Computed values

Q: What does HSE06-D3(BJ)//r²SCAN+rVV10 with a CCSD(T) cluster correction give for the etch step (*O)2SiF2 + ClF3(g) → (*O)SiF3 + *OClF2 (ClF3 breaking the Si-O back bond) on amorphous SiO2 with 4.1 F per nm² (at the Si that starts bonded to F at 1.56, F at 1.58, O at 1.60 and O at 1.61 Å, whose 1.61 Å bond breaks, 1.45 nm² cell) (remark: r2SCAN+rVV10 missed its lab check on barriers; a lower path may exist; one patch of a glass that a learned potential made; one site of one small amorphous model; the surface is metastable, as it has a lower form)?
A: The activation barrier (from the adsorbed state) is 1.09 eV, the transition-state energy (relative to the separated reactants) is 0.71 eV, the reverse barrier is 0.89 eV and the overall barrier (largest rise from any state to a later one) is 1.09 eV.

Q: What does rev-vdW-DF2//r²SCAN+rVV10 give for the etch step (*N)2(*NH)SiCl + HCl(g) → (*N)(*NH)SiCl2 + *NH (HCl breaking the Si-N back bond (to *N)) on (0001) face of beta-Si3N4 carrying 6.0 NH2 and 6.0 NH groups per square nanometer (1.50 nm² cell) (remark: r2SCAN+rVV10 missed its lab check on barriers; a higher saddle may lie on the way; a proton is already shared or passed in the adsorbed state; the saddle covers only part of the step)?
A: The activation barrier (from the adsorbed state) is 2.93 eV.